Simulation summary

TiSiO4 in #109, -1.5% (100) biaxial strain / GLLB-SC (remark: doubtful) / conduction-band effective mass: 2.79 m_e
strontium zirconium titanium oxide (Sr2ZrTiO6) in #124 / LAK (remark: doubtful) / conduction-band effective mass: 0.90 m_e